| Formula | System | Functional | Remark | Result |
|---|---|---|---|---|
| 4H-silicon carbide | Ti–F defect pair (Ti_Si–F_C), 4H polytype, charge +1, on the C site with 4 Si at 1.88 to 1.90 Å and the Si site with 4 C at 1.88 to 1.89 Å, atom: F with 2 Si at 1.85 Å and 1 Ti at 2.14 Å, part of the defect | r2SCAN ΔSCF | such values missed their lab check, which had only other elements | core-level F 1s binding-energy shift (relative to F on C's site at charge +1) 0.45 eV; initial-state part of the F 1s shift (relative to F on C's site at charge +1) 0.53 eV; final-state (screening) part of the F 1s shift (relative to F on C's site at charge +1) -0.08 eV |
| bare β-Ga2O3(010) | F atom (in C5HF6O2; bonded to C; F-C 1.33 Å; one of 3 alike) of reacted hexafluoroacetylacetone (enol) (split into C5HF6O2 (on Ga and O) and H (on O)), coverage 0.73 per nm² | r2SCAN ΔSCF on r2SCAN+rVV10 geometries | not checked against measurements; the surface is metastable, as it has a lower form; other products may be lower | core-level F 1s binding-energy shift (relative to F bonded to C in gaseous Hhfac, a mean over 3 such atoms) -0.32 eV; initial-state part of the F 1s shift (relative to F bonded to C in gaseous Hhfac, a mean over 3 such atoms) 0.63 eV; final-state (screening) part of the F 1s shift (relative to F bonded to C in gaseous Hhfac, a mean over 3 such atoms) -0.95 eV |